{"compound": "bare Mo(110)", "system": "reaction Ti(NMe2)3* → Ti(NMe2)2* + NMe2* (further dissociation; following Ti(NMe2)4 → Ti(NMe2)3* + NMe2*; the grafted Ti is bonded to four Mo of the surface), 1.12 nm² cell", "method": "RPBE//r2SCAN+rVV10", "remark": "not checked against measurements", "E_a [eV]": 0.75, "barrier for the reverse reaction [eV]": 0.35}
{"compound": "hydroxylated α-Al2O3(0001) termination with 15.3 μ-OH/nm²", "system": "O atom (in C5CrO5; bonded to C; 2.7 Å above the adsorbate-free surface's top heavy atom; one of 4 alike) of the adsorbed product of the step Cr(CO)6 → Cr(CO)5* + CO, surface coverage 0.73 nm⁻²", "method": "r2SCAN+rVV10", "remark": "the product may have lower forms", "O-C bond distance [angstrom]": 1.15}
{"compound": "aqueous reaction NH2OH + H14Si9 (SMILES [SiH2]1[SiH]2[SiH2][SiH]3[SiH2][SiH]1[SiH2][SiH]3[SiH2]2) → H15NOSi9 (SMILES NO[Si]12[SiH2][SiH]3[SiH2][SiH]([SiH2][SiH]1[SiH2]3)[SiH2]2) + H2", "system": "1 M undissociated species in pure water, implicit solvent only", "method": "r2SCAN-D4/SMD//B3LYP-D4", "remark": "checked against only a few measurements", "free energy of reaction ΔG_r (T = 25 °C) [kJ mol⁻¹]": -35.9}
{"compound": "Ga-Zn-O in the amorphous phase (Ga:Zn at. ratio 2:1)", "system": "O atom (bonded to 2 Ga and 1 Zn at 1.82 to 1.98 Å) (the lower in coupling of 2 such), no defects, quench #8", "method": "r²SCAN", "remark": "such values missed their lab check; a learned potential made the glass", "¹⁷O C_Q [MHz]": 5.29, "η (EFG)": 0.21}
{"compound": "SiO2 on 4H-SiC(11-20)", "system": "C atom (bonded to 1 H at 1.10 Å and 3 Si at 1.85 to 1.86 Å; bonded to the added H; 0.7 Å into the 4H-SiC from the interface) at a Si vacancy with added 2 H (charge -1; spin moment 1 μB; 2.1 Å into the 4H-SiC from the interface) in a stack", "method": "PBEsol ΔSCF on HSE06 geometries", "remark": "atoms' shifts narrowly missed their lab check; one small model of the interface", "initial-state part of the defect-induced C 1s BE shift (same atom, with vs. without the defect) [eV]": -0.84, "ΔE_B^final(C 1s), screening term only, vs. the same atom without the defect [eV]": 0.22}
{"compound": "wurtzite AlN", "system": "complex of interstitial N and a Sc-on-Al substitution (N_i–Sc_Al), defect charge 0, Cs point symmetry", "method": "PBEsol at r2SCAN's lattice", "length of the defect's N-N bond [angstrom]": 1.356}
{"compound": "gas-phase ligand exchange Rh(hfac)(CO)2 + SiH2Cl2 → RhH(CO)2 + SiHCl2OC(CF3)(CHC(CF3)(O))", "system": "hfac: hexafluoroacetylacetonate", "method": "transition-state theory with Eckart tunneling on ωB97M-V//ωB97X-D3(BJ)", "remark": "not checked against measurements", "decadic logarithm of the fraction of reactive collisions in the infinite-pressure limit at 100 °C": -17.6, "decadic logarithm of the fraction of reactive collisions in the infinite-pressure limit at 200 °C": -15.3, "decadic logarithm of the fraction of reactive collisions in the infinite-pressure limit at 300 °C": -13.7, "decadic logarithm of the fraction of reactive collisions in the infinite-pressure limit at 400 °C": -12.6}
{"compound": "N2H4* → NH2NH* + H* on EtCp-precovered Rh(211) (1.7 EtCp/nm²)", "system": "slab area 1.78 × 10⁻¹⁴ cm² per cell", "method": "r2SCAN+rVV10//rev-vdW-DF2", "remark": "not checked against measurements; the slab's lower magnetic state isn't used", "ΔE_rxn (species adsorbed separately) [eV]": -0.43}